{"formula": "one Mn atom on suspended single-layer 1T-SnS2 with a closest-spaced pair of V_S, one per face", "xc": "HSE06+rVV10 on r2SCAN+rVV10 geometries", "remark": "not checked against measurements; a lower state that displaces an atom of the sheet isn't counted", "through-plane migration barrier across the sheet from the deepest site [eV]": 2.25}
{"formula": "the gas-phase reaction SiF3(OEt) → SiF3(OH) + C2H4", "xc": "ωB97M(2)//PBE0-D3(BJ)", "remark": "not checked against measurements", "ΔH‡ (298 K), one step [kJ mol⁻¹]": 246.1}